With DFT (r2SCAN), we obtain for the Li-C pair (Li_Al–C_N) in wurtzite aluminium nitride (charge -1, atom: Al with 3 N at 1.87 to 1.93 Å and 1 C at 1.93 Å, 1.9 Å from the defect) a Bader charge of Al (ground state) of 2.37 e and a change in the Bader charge of Al (from the perfect crystal) of -0.03 e.